Simulation summary

| formula | space group | case | theory | result |
|---|---|---|---|---|
| RbBaSbO4 | P212121 | - | hybrid DFT (HSE06) | calculated bandgap energy 4.62 eV |
| tantalum molybdenum silicide TaMo₃Si₈ | P4/mmm | - | DFT (r2SCAN) | net magnetization 0.00 μ_B/atom |
| Sn(SO₄)F₂ | P2₁/c | (103) surface plane | HSE06, as a correction to r2SCAN | ionization energy (HSE06) 10.21 eV; HSE06 electron affinity 5.51 eV |
| Ba₂ZnH₂O₂ | I4/mmm | - | hybrid DFT (HSE06) | formation energy from the elements -1.44 eV per atom |
| beryllium selenide Be₁₀Se₁₁ | C2/m | - | hybrid DFT (HSE06) | calculated bandgap energy 0.64 eV |
| titanium tin oxide Ti₂SnO₆ | P3̄1m | - | HSEsol | calculated smallest direct band-gap energy E_g,dir 4.06 eV; calculated band gap with SOC 3.55 eV; mass per unit volume 5.48 g/cm^3 |
| K₄Na₄Tl₃InAl₄F₂₄ | P4̄2m | - | G0W0 from r2SCAN | calculated E_g^G₀W₀ 7.30 eV |
| Mg24Pt15Zn10 | R3m | neutral Pt vacancy | DFT (r2SCAN) | change in total supercell magnetisation on introducing a vacancy 0.00 Bohr magnetons |